Calculations on CsCl-type ZnMn (constrained to the TaMn lattice) with r2SCAN meta-GGA yield an electronic DOS in a window of about ±0.2 eV centered on the Fermi energy of 0.511 states/eV per atom, a Fermi-surface average of v$_{F}$ of 5.971 10⁵ m/s, a spin polarization near the Fermi level of -43.71 % and a maximum atom-resolved spin moment of 3.861 Bohr magnetons. As measured, unstrained Mn0.50Zn0.50 (alloy, β1, CsCl type, Pm-3m) has an ordered moment of 3.4 μB (for Mn, canted, total Mn moment, neutron diffraction).
Calculations on S5 Se1 Ta1 Ti2 in P3m1 with rVV10 yield an electronic DOS in a window of about ±0.2 eV centered on the Fermi energy of 0.536 states/eV per atom, a polycrystalline shear modulus in the Voigt-Reuss-Hill approximation of 23.41 GPa, a VRH Young's modulus of 60.35 GPa, a single-crystal elastic constant C11 of 154.6 GPa, a single-crystal elastic constant C12 of 52.34 GPa and a single-crystal elastic constant C13 of 13.50 GPa.
Calculations on TaW2MoP4 in P-6m2 with r²SCAN+SOC yield an electronic DOS in a window of about ±0.2 eV centered on the Fermi energy of 0.390 states/eV per atom.
With r2SCAN meta-GGA, we obtain for Y1 Zn1 in Pm$\bar{3}$m (constrained to the MgY lattice) an electronic DOS in a window of about ±0.2 eV centered on the Fermi energy of 0.892 states/eV per atom and a Fermi-surface average of v$_{F}$ of 4.261 10⁵ m/s.
Calculations on C6 Ca1 in R$\bar{3}$m with DFT (PBEsol) yield an electronic DOS in a window of about ±0.2 eV centered on the Fermi energy of 0.205 states/eV per atom.
Calculations on Ag1 Al3 Ti2 in P3m1 with DFT (PBEsol) yield an electronic DOS in a window of about ±0.2 eV centered on the Fermi energy of 0.714 states/eV per atom, a polycrystalline shear modulus in the Voigt-Reuss-Hill approximation of 36.85 GPa, a VRH Young's modulus of 98.96 GPa, a single-crystal elastic constant C11 of 151.2 GPa, a single-crystal elastic constant C12 of 88.75 GPa and a single-crystal elastic constant C13 of 59.19 GPa.
With r²SCAN+SOC, we obtain for Hf2Pb in I4/mcm an electronic DOS in a window of about ±0.2 eV centered on the Fermi energy of 0.361 states/eV per atom.
Calculations on Cu4 In1 Lu1 in F$\bar{4}$3m ((001) in-plane biaxial strain of +3.6%, no out-of-plane cell relaxation) with DFT (PBEsol) yield an electronic DOS in a window of about ±0.2 eV centered on the Fermi energy of 0.128 states/eV per atom, an E$_{strain}$ of 30.29 meV atom⁻¹ and an avg. in-plane stress (+ = tension) of 8.358 GPa.
Calculations on Zr3Ti3Ge2P in P-62m with r²SCAN+SOC yield an electronic DOS in a window of about ±0.2 eV centered on the Fermi energy of 0.325 states/eV per atom.
Calculations on Al3 Co1 in Cmcm (constrained to the AgAl$_{3}$ lattice) with DFT-LDA yield an electronic DOS in a window of about ±0.2 eV centered on the Fermi energy of 0.531 states/eV per atom.
Calculations on MoRh in P-6m2 with WC yield an electronic DOS in a window of about ±0.2 eV centered on the Fermi energy of 0.950 states/eV per atom and a Fermi-surface average of v$_{F}$ of 4.812 10⁵ m/s.
Calculations on Cu1 Pd2 Ti1 in I4/mmm with r²SCAN+SOC yield an electronic DOS in a window of about ±0.2 eV centered on the Fermi energy of 0.462 states/eV per atom and a Fermi-surface average of v$_{F}$ of 4.224 10⁵ m/s.
Calculations on Al4 Nb1 Ti1 in F$\bar{4}$3m with OFR2 yield an electronic DOS in a window of about ±0.2 eV centered on the Fermi energy of 0.463 states/eV per atom.
With DFT (PBEsol), we obtain for B2 Ga3 P3 Sb2 in R3m ((0001) in-plane biaxial strain of +1%, no out-of-plane cell relaxation) an electronic DOS in a window of about ±0.2 eV centered on the Fermi energy of 0.119 states/eV per atom, an E$_{strain}$ of 2.202 meV atom⁻¹ and an avg. in-plane stress (+ = tension) of 1.736 GPa.
Calculations on LuIr4Au in F-43m with HSE06 hybrid DFT yield an electronic DOS in a window of about ±0.2 eV centered on the Fermi energy of 0.747 states/eV per atom.
With AM05, we obtain for In4 Y1 Zr1 in F$\bar{4}$3m an electronic DOS in a window of about ±0.2 eV centered on the Fermi energy of 0.512 states/eV per atom.